Computed values

Compound  Symmetry  Functional  Remark  ΔH_mix from the Im-3m end members Rb and Na [meV per atom]
Na2 Rb1  P-3m1, no. 164  DFT (LDA)  doubtful: it includes the strain energy of another functional's geometry  41.98